First-principles data

* AlAsO4 (I-4): HSE06's gap, shifted by Allen-Heine-Cardona theory (r2SCAN) and a learned potential's expansion (of a structure that only it relaxed) band gap energy Eg at T = 300 K (phonons calculated with r2SCAN) 5.45 eV
* MgAs2 (magnesium arsenide) (I4122): HSE06's gap, shifted by Allen-Heine-Cardona theory (r2SCAN) and a learned potential's expansion (of a structure that only it relaxed) band gap energy Eg at T = 300 K (phonons calculated with r2SCAN) 1.35 eV